DFT results

a-InGaZnO4 obtained at a quenching rate of 270 K ps⁻¹, O atom (neighbours In at 2.09 Å (which has 3 O), In at 2.20 Å (5 O), In at 2.30 Å (6 O); 3.23 Å from the defect) at an O vacancy (charge 0; the missing O was bonded to 3 In and 1 Ga; nearest metals In at 1.5 Å, In at 2.1 Å, In at 2.4 Å, Ga at 2.8 Å and In at 3.7 Å), broadening = 1 eV, energy calibrated to expt. ZnO peak by LAK with a full core hole on r2SCAN geometries (remark: not checked against measurements; a learned potential made the glass) -> absolute height of the 1st of 3 peaks in the oxygen K-edge absorption spectrum 0.82 Mb, oxygen K-edge photoabsorption cross section at peak 2 of 3 0.67 Mb, oxygen K-edge X-ray absorption cross section at peak 3 of 3 0.46 Mb
amorphous gallium-zinc oxide (5:1 Ga:Zn), O atom (neighbours Ga at 1.84 Å (which has 4 O), Ga at 1.85 Å (4 O), Ga at 2.15 Å (5 O)), non-defective cell, melt-quench realization 1, spectrum broadened by 1 eV, photon energies calibrated using the experimental ZnO peak by r2SCAN with half a core hole (remark: not checked against measurements; a learned potential made the glass) -> absolute height of the 1st of 4 peaks in the oxygen K-edge absorption spectrum 1.09 Mb, oxygen K-edge photoabsorption cross section at peak 2 of 4 1.14 Mb, oxygen K-edge X-ray absorption cross section at peak 3 of 4 0.95 Mb, O K-edge NEXAFS peak height (absolute cross section, 4th of 4 peaks) 0.54 Mb
amorphous Ga-Zn oxide (Ga:Zn = 1:1), O atom (neighbours Ga at 1.88 Å (which has 5 O), Ga at 1.89 Å (4 O), Zn at 1.95 Å (5 O), Zn at 2.47 Å (5 O)), defect-free, quenched sample 7, 1 eV broadening, energy scale calibrated to ZnO's measured peak by r2SCAN with a full core hole (remark: not checked against measurements; a learned potential made the glass) -> absolute height of the 1st of 3 peaks in the oxygen K-edge absorption spectrum 1.09 Mb, oxygen K-edge photoabsorption cross section at peak 2 of 3 0.63 Mb, oxygen K-edge X-ray absorption cross section at peak 3 of 3 0.85 Mb
amorphous mixed oxide of indium, gallium and zinc in the atomic proportions 1:4:1, O atom (neighbours Ga at 1.97 Å (which has 5 O), Ga at 1.99 Å (6 O), In at 2.16 Å (6 O), In at 2.17 Å (6 O)), non-defective cell, melt-quench realization 4, spectrum broadened by 1 eV, photon energies calibrated using the experimental ZnO peak by LAK with a full core hole on r2SCAN geometries (remark: not checked against measurements; a learned potential made the glass) -> absolute height of the 1st of 5 peaks in the oxygen K-edge absorption spectrum 0.88 Mb, oxygen K-edge photoabsorption cross section at peak 2 of 5 0.73 Mb, oxygen K-edge X-ray absorption cross section at peak 3 of 5 0.69 Mb, O K-edge NEXAFS peak height (absolute cross section, 4th of 5 peaks) 0.76 Mb, O K-edge NEXAFS peak height (absolute cross section, 5th of 5 peaks) 0.42 Mb
amorphous mixed oxide of indium, gallium and zinc in the atomic proportions 2:3:1, mean spectrum of 8 random O atoms, non-defective cell, melt-quench realization 5, spectrum broadened by 1 eV, photon energies calibrated using the experimental ZnO peak by r2SCAN with half a core hole (remark: not checked against measurements; a learned potential made the glass) -> absolute height of the 1st of 2 peaks in the oxygen K-edge absorption spectrum 0.97 Mb, oxygen K-edge photoabsorption cross section at peak 2 of 2 0.93 Mb
amorphous indium-gallium oxide (1:1 In:Ga), O atom (of a hydroxyl; neighbours Ga at 1.92 Å (which has 4 O), Ga at 1.98 Å (4 O); H at 0.977 Å; 0.98 Å from the defect) at interstitial H (charge +1; as a hydroxyl; nearest metals Ga at 2.4 Å, Ga at 2.5 Å, Ga at 2.5 Å, Ga at 2.6 Å and In at 3.2 Å), broadening = 1 eV, energy calibrated to expt. ZnO peak by LAK with a full core hole on r2SCAN geometries (remark: not checked against measurements; a learned potential made the glass) -> absolute height of the 1st of 2 peaks in the oxygen K-edge absorption spectrum 1.78 Mb, oxygen K-edge photoabsorption cross section at peak 2 of 2 1.13 Mb
amorphous indium-zinc oxide (1:2 In:Zn), O atom (neighbours Zn at 1.98 Å (which has 4 O), Zn at 2.03 Å (4 O), In at 2.20 Å (5 O), In at 2.24 Å (6 O)), non-defective cell, melt-quench realization 6, spectrum broadened by 1 eV, photon energies calibrated using the experimental ZnO peak by r2SCAN with a full core hole (remark: not checked against measurements; a learned potential made the glass) -> absolute height of the 1st of 2 peaks in the oxygen K-edge absorption spectrum 1.17 Mb, oxygen K-edge photoabsorption cross section at peak 2 of 2 0.39 Mb
amorphous indium-gallium oxide (1:5 In:Ga), O atom (neighbours Ga at 1.83 Å (which has 4 O), Ga at 1.95 Å (5 O), Ga at 2.00 Å (4 O), In at 2.62 Å (6 O)), non-defective cell, melt-quench realization 5, spectrum broadened by 1 eV, photon energies calibrated using the experimental ZnO peak by r2SCAN with half a core hole (remark: not checked against measurements; a learned potential made the glass) -> absolute height of the 1st of 3 peaks in the oxygen K-edge absorption spectrum 1.28 Mb, oxygen K-edge photoabsorption cross section at peak 2 of 3 0.78 Mb, oxygen K-edge X-ray absorption cross section at peak 3 of 3 0.72 Mb
amorphous In-Ga-Zn oxide (In:Ga:Zn = 5:1:6), O atom (of a hydroxyl; neighbours Zn at 2.05 Å (which has 4 O), In at 2.18 Å (6 O), In at 2.22 Å (5 O); H at 1.020 Å; 1.02 Å from the defect) at interstitial H (charge +1; as a hydroxyl; nearest metals Zn at 2.2 Å, In at 2.5 Å, Zn at 2.5 Å, In at 2.5 Å and In at 2.6 Å), 1 eV broadening, energy scale calibrated to ZnO's measured peak by LAK with a full core hole on r2SCAN geometries (remark: not checked against measurements; a learned potential made the glass) -> absolute height of the 1st of 2 peaks in the oxygen K-edge absorption spectrum 0.54 Mb, oxygen K-edge photoabsorption cross section at peak 2 of 2 1.57 Mb
amorphous mixed oxide of indium, gallium and zinc in the atomic proportions 3:2:1, O atom (neighbours Ga at 1.85 Å (which has 4 O), In at 2.19 Å (6 O), In at 2.22 Å (4 O); 3.24 Å from the defect) at an O vacancy (charge 0; the missing O was bonded to 3 In and 1 Zn; nearest metals In at 1.9 Å, Zn at 1.9 Å, In at 2.1 Å, In at 3.2 Å and Zn at 3.5 Å), broadening = 1 eV, energy calibrated to expt. ZnO peak by r2SCAN with a full core hole (remark: not checked against measurements; a learned potential made the glass; it may ionize in a larger cell) -> absolute height of the 1st of 3 peaks in the oxygen K-edge absorption spectrum 0.95 Mb, oxygen K-edge photoabsorption cross section at peak 2 of 3 0.87 Mb, oxygen K-edge X-ray absorption cross section at peak 3 of 3 0.42 Mb
amorphous mixed oxide of indium, gallium and zinc in the atomic proportions 3:1:1, O atom (neighbours Ga at 1.89 Å (which has 4 O), In at 2.17 Å (6 O), In at 2.20 Å (6 O), In at 2.29 Å (5 O)), non-defective cell, melt-quench realization 6, spectrum broadened by 1 eV, photon energies calibrated using the experimental ZnO peak by r2SCAN with half a core hole (remark: not checked against measurements; a learned potential made the glass) -> absolute height of the 1st of 3 peaks in the oxygen K-edge absorption spectrum 0.88 Mb, oxygen K-edge photoabsorption cross section at peak 2 of 3 1.14 Mb, oxygen K-edge X-ray absorption cross section at peak 3 of 3 0.57 Mb
amorphous indium-zinc oxide (5:1 In:Zn), O atom (neighbours Zn at 1.97 Å (which has 4 O), In at 2.12 Å (6 O), In at 2.21 Å (6 O), In at 2.29 Å (3 O); 3.16 Å from the defect) at an O vacancy (charge 0; the missing O was bonded to 3 In; nearest metals In at 1.6 Å, In at 1.9 Å, In at 2.1 Å, In at 3.6 Å and In at 3.6 Å), broadening = 1 eV, energy calibrated to expt. ZnO peak by r2SCAN with a full core hole (remark: not checked against measurements; a learned potential made the glass) -> absorption cross-section at the only O K-edge peak 1.21 Mb